Calculated properties

transition-state theory on optB88-vdW//r2SCAN+rVV10 gives the reaction O-[C8H11O2Si]* + HfCp(NMe2)3 → O-Hf(C5H5)(NMe2)2* + [C8H11O2Si]NMe2 (HfCp(NMe2)3 = (cyclopentadienyl)tris(dimethylamido)hafnium) at a full inhibitor layer of trimethoxy(phenyl)silane (bound by SiPh(OMe)3 + H* → SiC8H11O2* + CH4O; 2.1 per nm²) on amorphous SiO$_2$ with 4.1 OH/nm² (at a gas pressure of 10 Pa, in a 1.45 nm² simulation cell) (remark: not checked against measurements; one patch of a glass that a learned potential made; the slab has a lower form; with estimated vibrations) a log10 of net reaction events per site per second at 150 °C, disregarding competing reactions of -26.3, a log10 of net reaction events per site per second at 250 °C, disregarding competing reactions of -22.5 and a log10 of net reaction events per site per second at 350 °C, disregarding competing reactions of -20.0.
transition-state theory on HSE06-D3(BJ)//r2SCAN+rVV10 gives the reaction N-H* + MoO2(acac)2 → N-MoO(OH)(acac)2* (MoO2(acac)2 = bis(acetylacetonato)dioxomolybdenum) on amorphous Si3N4 with 4.3 NH2 and 4.3 NH per nm² (2.33 nm² cell, gas at 10 Pa) (remark: r2SCAN+rVV10 missed its lab check on sticking probabilities; its edge-sharing tetrahedra may be unusually reactive; one patch of a glass that a learned potential made; the product can fall back, so it assumes a further step that takes 1 s; the slab has a lower form; with estimated vibrations) a log10 of net reaction events per site per second at 150 °C, disregarding competing reactions of -6.0, a log10 of net reaction events per site per second at 250 °C, disregarding competing reactions of -7.8, a log10 of net reaction events per site per second at 350 °C, disregarding competing reactions of -9.1 and a log10 of net reaction events per site per second at 450 °C, disregarding competing reactions of -10.1.